monoclinic Bi₂Mg₄Ba₄SbAsH₄ in Pm, #6
functional: DFT (PBEsol)
polycrystalline shear modulus in the Voigt-Reuss-Hill approximation: 23.06 GPa
Hill Young's modulus EH: 56.31 GPa
frequency of the highest optical mode at Γ in the computed cell: 837.3 cm⁻¹
ΔE_mix vs. P21/m Ba₂Mg₂BiSbH₂ and P21/m Ba₂Mg₂BiAsH₂: 2.250 meV per atom
VRH Poisson's ratio: 0.221
polycrystalline longitudinal sound velocity: 3.450 km/s

orthorhombic AuTlThSeS₂ in Cmcm, #63
functional: PET-OMat-S (machine-learned potential)
polycrystalline shear modulus in the Voigt-Reuss-Hill approximation: 9.06 GPa
Hill Young's modulus EH: 24.03 GPa
frequency of the highest optical mode at Γ in the computed cell: 292.4 cm⁻¹
ΔE_mix vs. Cmcm ThTlAuSe₃ and Cmcm ThTlAuS₃: 3.541 meV per atom
VRH Poisson's ratio: 0.326
polycrystalline longitudinal sound velocity: 2.148 km/s

monoclinic Zn₃CaGe₂ in C2/m, #12
functional: PET-OMAD-S (machine-learned potential)
polycrystalline shear modulus in the Voigt-Reuss-Hill approximation: 20.58 GPa
Hill Young's modulus EH: 55.59 GPa
VRH Poisson's ratio: 0.351
polycrystalline longitudinal sound velocity: 3.931 km/s
vt (polycrystal): 1.885 km/s
θD from elastic constants: 239.8 K

tetragonal CrTi₄Zr₂N₇ in I4/mmm, #139
functional: MACE-MPA-0 (machine-learned potential)
remark: not the ground state
polycrystalline shear modulus in the Voigt-Reuss-Hill approximation: 109.2 GPa
Hill Young's modulus EH: 282.9 GPa
second-order elastic constant C11: 392.6 GPa
second-order elastic constant C12: 181.4 GPa
second-order elastic constant C13: 132.0 GPa
second-order elastic constant C33: 403.4 GPa

triclinic SnPdS₄ in P1̄, #2
functional: rev-vdW-DF2
polycrystalline shear modulus in the Voigt-Reuss-Hill approximation: 25.56 GPa
Hill Young's modulus EH: 64.49 GPa
VRH Poisson's ratio: 0.261

tetragonal ScMgNO in P4/mmm, #123
functional: SevenNet-l3i5 (machine-learned potential)
polycrystalline shear modulus in the Voigt-Reuss-Hill approximation: 114.2 GPa
Hill Young's modulus EH: 278.8 GPa
second-order elastic constant C11: 321.1 GPa
second-order elastic constant C12: 88.32 GPa
second-order elastic constant C13: 90.02 GPa
second-order elastic constant C33: 318.2 GPa

Ba8SbAs3H4 in I4mm
functional: PET-MAD-S 1.6 (machine-learned potential)
polycrystalline shear modulus in the Voigt-Reuss-Hill approximation: 18.78 GPa
Hill Young's modulus EH: 47.60 GPa
frequency of the highest optical mode at Γ in the computed cell: 948.9 cm⁻¹
ΔE_mix vs. P4/nmm Ba₂SbH and P4/nmm Ba₂AsH: 5.808 meV per atom
VRH Poisson's ratio: 0.268
polycrystalline longitudinal sound velocity: 3.418 km/s

Ba2CaB2Se5S in P1
functional: PET-OMAD-S (machine-learned potential)
polycrystalline shear modulus in the Voigt-Reuss-Hill approximation: 15.09 GPa
Hill Young's modulus EH: 39.75 GPa
frequency of the highest optical mode at Γ in the computed cell: 815.4 cm⁻¹
ΔE_mix vs. C2/m Ba₂CaB₂S₆ and C2/m Ba₂CaB₂Se₆: 1.688 meV per atom
VRH Poisson's ratio: 0.317
polycrystalline longitudinal sound velocity: 3.563 km/s

tetragonal ZrHfSi₂Se₈ in I4̄, #82
functional: PET-OMat-S (machine-learned potential)
polycrystalline shear modulus in the Voigt-Reuss-Hill approximation: 26.14 GPa
Hill Young's modulus EH: 70.46 GPa
frequency of the highest optical mode at Γ in the computed cell: 345.1 cm⁻¹
ΔE_mix vs. I41/a ZrSiSe₄ and I41/a HfSiSe₄: -0.026 meV per atom
VRH Poisson's ratio: 0.348
polycrystalline longitudinal sound velocity: 4.360 km/s

tetragonal Sn₂PbSSe₂ in I4/mmm, #139
functional: PET-OMat-S (machine-learned potential)
polycrystalline shear modulus in the Voigt-Reuss-Hill approximation: 20.89 GPa
Hill Young's modulus EH: 54.65 GPa
second-order elastic constant C11: 77.00 GPa
second-order elastic constant C12: 51.82 GPa
second-order elastic constant C13: 12.98 GPa
second-order elastic constant C33: 117.4 GPa

orthorhombic Ni₅PtFe₂ in Cmmm, #65
functional: SevenNet-l3i5 (machine-learned potential)
polycrystalline shear modulus in the Voigt-Reuss-Hill approximation: 68.54 GPa
Hill Young's modulus EH: 183.1 GPa
VRH Poisson's ratio: 0.336

tetragonal SnMg₇ in I4/mmm, #139
functional: MACE-MPA-0 (machine-learned potential)
polycrystalline shear modulus in the Voigt-Reuss-Hill approximation: 15.73 GPa
Hill Young's modulus EH: 41.58 GPa
second-order elastic constant C11: 55.26 GPa
second-order elastic constant C12: 30.43 GPa
second-order elastic constant C13: 30.66 GPa
second-order elastic constant C33: 56.45 GPa